According to r2SCAN, Na4Mg4SbP3 (Cm) has a mean nearest-neighbour (NN) distance of phosphorus for a coordination number of 3 of 2.533 angstrom and a mean nearest-neighbour (NN) distance of antimony for a coordination number of 3 of 2.696 angstrom.

According to PBE, GeSi5P8 (Pm) has a mean nearest-neighbour (NN) distance of phosphorus for a coordination number of 3 of 2.281 angstrom.